DFT results

zinc-blende gallium phosphide (F-43m), pair made of a substitutional Te impurity at the P site and a substitutional Zn impurity at the Ga site (Te_{P}–Zn_{Ga}), charge 0, atom: Zn with 3 P at 2.32 Å and 1 Te at 2.65 Å, part of the defect / DFT-r2SCAN / ground-state Bader charge of Zn 0.60 e
an extra Zn atom in amorphous Ru72B28, relaxed from the largest voids, mean over sites / DFT-r2SCAN (remark: a learned potential made the glass) / net Bader charge on Zn in the relaxed resting position 0.34 e / volume enclosed by the zero-flux surfaces around Zn at its equilibrium site 10.3 Å^3 / magnetic moment of Zn at rest 0 μ_B / dNN of Zn at its relaxed site 2.22 Å